{"formula": "triclinic In₂GaAl₂BAs₆", "sg": "P1", "case": "P1-ordered, unlike-pair fraction 55%", "xc": "PBEsol", "ΔE relative to the Cm ordered structure (30% unlike pairs) [meV per atom]": 0.159}